DFT results

At the r²SCAN+rVV10 level, Co2 cluster adsorbed on the clean (-111) surface of monoclinic ZrO2 (most stable configuration found, no reaction with the surface) (remark: this method missed its lab check; rests on an intact structure that is metastable against reacting with the surface) shows a binding energy per atom against isolated adatoms (positive if bound) of 0.67 eV and an energy to detach one atom as an isolated adatom of 1.34 eV.
According to PBEsol, Fe_2 cluster on low-cristobalite SiO2(101) with 4.9 single silanol groups per square nanometre (most stable configuration found, no reaction with the surface) (remark: the same calculation in r2SCAN+rVV10 missed its lab check; rests on an intact structure that is metastable against reacting with the surface) has a binding energy per atom against isolated adatoms (positive if bound) of 1.30 eV, an energy to detach one atom as an isolated adatom of 2.59 eV, an energy per atom relative to the bulk metal of 3.59 eV and a binding energy per atom against free atoms (positive if bound) of 2.06 eV.
At the PBEsol level, Fe_4/β-Si3N4(10-10) with surface NH2 and NH densities of 4.5 and 4.5 nm⁻², respectively (most stable configuration found, no reaction with the surface) (remark: the same calculation in r2SCAN+rVV10 missed its lab check; may include a change of the surface itself; an atom lies within the surface; rests on an intact structure that is metastable against reacting with the surface) shows a binding energy per atom against isolated adatoms (positive if bound) of 2.05 eV and an energy to detach one atom as an isolated adatom of 2.78 eV.
According to r²SCAN+rVV10, a cluster of 3 Re atoms on the bare AlN(10-10) surface (most stable configuration found, no reaction with the surface) (remark: this method missed its lab check) has a binding energy per atom against isolated adatoms (positive if bound) of 2.00 eV, an energy to detach one atom as an isolated adatom of 2.67 eV, an energy per atom relative to the bulk metal of 3.23 eV and a binding energy per atom against free atoms (positive if bound) of 4.73 eV.